DFT results

At the HSE level, a defect pair of a substitutional Au atom and the vanadium interstitial in c-Si (charge +1, spin 1/2, about C2v symmetry, nucleus: V with 9 Si at 2.43 to 2.77 Å and 1 Au at 2.75 Å, part of the defect and with the most spin) (remark: transition-metal guests' couplings missed their lab check; the ground state is unsure; may be spin-contaminated; the orbital term is left out, and may be large) shows an A(⁵¹V) principal value (smallest in magnitude) of -133 MHz, a principal ⁵¹V hyperfine coupling constant of intermediate magnitude of -170 MHz, a principal ⁵¹V hyperfine coupling constant of largest magnitude of -207 MHz and a ⁵¹V isotropic HFCC (core polarisation only) of -535 MHz.

According to HSE, a defect pair of a vanadium dopant on a Si site and a vacancy on the C sublattice in 4H-SiC (4H polytype, charge +1, spin 1, on the hexagonal site of C and the hexagonal site of Si, about C3v symmetry, nucleus: V with 3 C at 2.01 to 2.02 Å, part of the defect and with the most spin) (remark: transition-metal guests' couplings missed their lab check; the orbital term is left out, and may be large) has an A(⁵¹V) principal value (smallest in magnitude) of -34.1 MHz, a principal ⁵¹V hyperfine coupling constant of intermediate magnitude of -46.9 MHz, a principal ⁵¹V hyperfine coupling constant of largest magnitude of -46.9 MHz and a ⁵¹V isotropic HFCC (core polarisation only) of -209 MHz.